rhombohedral YOF in R-3m, interstitial W by hybrid DFT (HSE06) (remark: this charge state isn't settled) → d_min(W–O), q = 0 2.24 Å
cubic SrTiO3 in Pm-3m, W_i by DFT (r2SCAN) (remark: this charge state isn't settled) → d_min(W–O), q = +1 2.08 Å
Y3Al5O12 garnet, W_i by hybrid DFT (HSE06) → d_min(W–O), q = +6 1.79 Å, d_min(W–O), q = +5 1.84 Å, d_min(W–O), q = +4 1.89 Å, d_min(W–O), q = +3 2.00 Å, d_min(W–O), q = +2 1.99 Å, d_min(W–O), q = 0 2.15 Å
ferroelectric LiTaO3, W_Ta by DD-RSH-CAM (remark: this charge state isn't settled) → d_min(W–O), q = -2 2.05 Å, off-center distance of the W dopant, charge state -2 0.10 Å, d_min(W–O), q = -3 2.06 Å, off-center distance of the W dopant, charge state -3 0.09 Å
α-Al2O3 in R-3c, interstitial W by DD-RSH-CAM (remark: the guest may have taken a host atom's site) → d_min(W–O), q = +5 1.82 Å, d_min(W–O), q = +4 1.90 Å, d_min(W–O), q = +3 2.01 Å
bixbyite In2O3, W_In, substitutional on Wyckoff letter d (multiplicity 24), surrounded by 6 oxygen atoms averaging 2.19 Å away by DD-RSH-CAM (remark: this charge state isn't settled) → d_min(W–O), q = +3 1.85 Å, off-center distance of the W dopant, charge state +3 0.02 Å, d_min(W–O), q = +2 1.91 Å, off-center distance of the W dopant, charge state +2 0.01 Å
tetragonal PbTiO3 in P4mm, interstitial W by DFT (r2SCAN) (remark: this charge state isn't settled) → d_min(W–O), q = 0 2.05 Å
rhombohedral LiNbO3 in R3c, W_i by hybrid DFT (HSE06) (remark: the guest may have taken a host atom's site) → d_min(W–O), q = +6 1.83 Å, d_min(W–O), q = +5 1.83 Å, d_min(W–O), q = +3 2.07 Å, d_min(W–O), q = +2 1.96 Å
ceria (CeO2), W_i by DD-RSH-CAM (remark: this charge state isn't settled) → d_min(W–O), q = +6 1.81 Å, d_min(W–O), q = +5 1.90 Å, d_min(W–O), q = +4 2.12 Å, d_min(W–O), q = +3 2.17 Å, d_min(W–O), q = +2 2.20 Å
cubic Sc2O3, W_Sc, Wyckoff 8a site, 6-fold coordinated by O, mean neighbour distance 2.12 Å by hybrid DFT (HSE06) → d_min(W–O), q = 0 2.13 Å, off-center distance of the W dopant, charge state 0 0.00 Å, d_min(W–O), q = -1 2.12 Å, off-center distance of the W dopant, charge state -1 0.23 Å
rutile SnO2 in P42/mnm, W_i by hybrid DFT (HSE06) (remark: the guest may have taken a host atom's site; this charge state isn't settled) → d_min(W–O), q = +6 1.77 Å, d_min(W–O), q = +5 1.78 Å
Pb2ZrTiO6 in R3m, W_Ti by DFT (r2SCAN) → d_min(W–O), q = +2 1.86 Å, off-center distance of the W dopant, charge state +2 0.04 Å, d_min(W–O), q = +1 1.85 Å, off-center distance of the W dopant, charge state +1 0.06 Å, d_min(W–O), q = 0 1.96 Å, off-center distance of the W dopant, charge state 0 0.07 Å
tetragonal BaTiO3 in P4mm, W_Ti by DD-RSH-CAM (remark: the perfect host is probably unstable at 0 K) → d_min(W–O), q = +2 1.81 Å, off-center distance of the W dopant, charge state +2 0.08 Å, d_min(W–O), q = +1 1.87 Å, off-center distance of the W dopant, charge state +1 0.15 Å, d_min(W–O), q = 0 1.86 Å, off-center distance of the W dopant, charge state 0 0.16 Å
ZrO2 in Pca21, interstitial W by hybrid DFT (HSE06) (remark: this charge state isn't settled) → d_min(W–O), q = +6 1.85 Å, d_min(W–O), q = +5 1.86 Å, d_min(W–O), q = +4 1.93 Å, d_min(W–O), q = +3 2.01 Å, d_min(W–O), q = +2 2.03 Å, d_min(W–O), q = +1 2.08 Å
α-Ga2O3, W_Ga by hybrid DFT (HSE06) → d_min(W–O), q = 0 2.07 Å, off-center distance of the W dopant, charge state 0 0.06 Å
ZnInGaO4 in R3m, W_In by DFT (r2SCAN) → d_min(W–O), q = +3 1.90 Å, off-center distance of the W dopant, charge state +3 0.11 Å, d_min(W–O), q = +2 1.96 Å, off-center distance of the W dopant, charge state +2 0.05 Å, d_min(W–O), q = +1 2.03 Å, off-center distance of the W dopant, charge state +1 0.03 Å
HfZrO4 in Cmmm, W_Hf by hybrid DFT (HSE06) → d_min(W–O), q = +2 1.91 Å, off-center distance of the W dopant, charge state +2 0.01 Å, d_min(W–O), q = +1 1.93 Å, off-center distance of the W dopant, charge state +1 0.00 Å, d_min(W–O), q = 0 2.03 Å, off-center distance of the W dopant, charge state 0 0.00 Å
monoclinic HfO2 in P21/c, W on Hf's site by hybrid DFT (HSE06) → d_min(W–O), q = +2 1.85 Å, off-center distance of the W dopant, charge state +2 0.03 Å, d_min(W–O), q = +1 1.91 Å, off-center distance of the W dopant, charge state +1 0.05 Å, d_min(W–O), q = 0 2.01 Å, off-center distance of the W dopant, charge state 0 0.04 Å
B-Ta2O5, W_Ta by DFT (r2SCAN) → d_min(W–O), q = -3 1.97 Å, off-center distance of the W dopant, charge state -3 0.29 Å
zircon-type ZrSiO4, W_i by DD-RSH-CAM → d_min(W–O), q = -1 2.12 Å, d_min(W–O), q = -2 2.12 Å, d_min(W–O), q = -4 2.14 Å
α-quartz GeO2 in P3121, W_Ge by hybrid DFT (HSE06) → d_min(W–O), q = +2 1.76 Å, off-center distance of the W dopant, charge state +2 0.02 Å, d_min(W–O), q = +1 1.82 Å, off-center distance of the W dopant, charge state +1 0.01 Å, d_min(W–O), q = 0 1.90 Å, off-center distance of the W dopant, charge state 0 0.06 Å